Simulation summary

Calculations on hexagonal tantalum nitride (TaN) (P-62m) (under +3.6% shear between [1-100] and [11-20]) with HSE06 yield a theoretical band gap of 0.00 eV. In the lab, unstrained TaN (ε, hexagonal, P-62m) shows a band gap of 0 eV (a metal, no gap).